First-principles data

1. Ga6In2Pt9Ca2 in R-3m, rhombohedral: DFT (r2SCAN) cell volume per atom 17 Å³/atom
2. LiMg4Cu4Ge4 in P-43m: r2SCAN+rVV10 shear modulus G 44 GPa, modulus of elasticity 113 GPa
3. Zn2BaSb2 in P-3m1, trigonal: DFT (r2SCAN) compression modulus 45 GPa
4. SiAs2Se4 in Pccm, orthorhombic: r2SCAN, from the optical spectrum Drude plasma frequency 5.66 eV